Simulation summary

## Y$_{2}$CeNa$_{3}$O$_{6}$ (space group C2/m)
r2SCAN+U results
EFG tensor eigenvalue V$_{zz}$ for Y: 6.29 ×10²¹ V/m²
electric field gradient asymmetry η at the yttrium nucleus: 0.03

## Au$_{3}$Cs$_{6}$H$_{2}$Br (space group C2/m)
r2SCAN+rVV10 results
EFG tensor eigenvalue V$_{zz}$ for H: 0.017 ×10²¹ V/m²
electric field gradient asymmetry η at the hydrogen nucleus: 0.87
absolute value of eQV_zz/h at the hydrogen nucleus: 0.0012 MHz
highest H NQR frequency: 0.0011 MHz
EFG tensor eigenvalue V$_{zz}$ for Br: 1.22 ×10²¹ V/m²
electric field gradient asymmetry η at the bromine nucleus: 0.37